First-principles data

* Si dangling bond (backed by three O) with added H near the interface of SiO2 on Si(110), in the amorphous SiO2, 4.3 Å away from interface 2: HSE (remark: one site in one model; shallow levels aren't counted; a lower structure may be missing) charge state stable for all Fermi levels in the Si band gap 0.00 e
* Si dangling bond (backed by two Si and one O) with added F near the interface of HfO2/nitrided SiO2 on Si(001), 0.4 Å into the silicon from its upper (001) interface with SiO2 (interface 1): HISS (remark: one site in one model; shallow levels aren't counted; a lower structure may be missing) charge state stable for all Fermi levels in the Si band gap 0.00 e
* near-interface O vacancy in Si4O5N2/Si(001), in the amorphous Si4O5N2, 0.3 Å away from interface 1: HSE (remark: one site in one model; shallow levels aren't counted) charge state stable for all Fermi levels in the Si band gap 0.00 e